Calculated properties

[PBE+D4] ordered InSe0.5S0.5 (No. 187): electron effective mass = 0.10 m_e
[vdW-DF-cx] cubic tungsten(VI) oxide, -4.5% uniaxial strain along [001] (remark: doubtful): electron effective mass = 0.22 m_e [experiment: unstrained WO3 (P21/c): electron mass 0.9 m_e (298 K, approximate value)]
[DFT-PBEsol] CaSrSn2O6 (No. 123), at 1.5 GPa: electron effective mass = 0.22 m_e
[rSCAN] ordered Ge1.5Sn1.5N4 (No. 166): electron effective mass = 0.16 m_e
[vdW-DF-cx] Rb2Te (rubidium telluride) (No. 194), at 4.5 GPa: electron effective mass = 0.26 m_e
[DFT (LDA)] alpha-quartz SiO2 (P3221): electron effective mass = 0.49 m_e [experiment: SiO2 (amorphous): electron mass 0.5 m_e (film, tunnelling effective mass, thermally grown thin oxide, Fowler-Nordheim tunnelling)]
[PBE+D3(BJ)] BeCd4Zn3Te8 (No. 6), -2% biaxial strain in the (100) plane: electron effective mass = 0.12 m_e
[DFT-PBE] ZrGe3O8 (C222), +1% biaxial strain in the (001) plane, other dimensions held: electron effective mass = 0.37 m_e
[DFT-PBEsol] GaAl2P3 (No. 156): electron effective mass = 0.33 m_e
[PW91] B4 magnesium oxide: electron effective mass = 0.33 m_e
[DFT (r2SCAN)] TlScF4 (No. 123): electron effective mass = 0.64 m_e
[DFT-PBE] wurtzite aluminum antimonide, -4.5% biaxial strain in the (0001) plane, other dimensions held: electron effective mass = 0.28 m_e [experiment: unstrained AlSb (zincblende, F-43m): electron mass 0.39 m_e (X minimum)]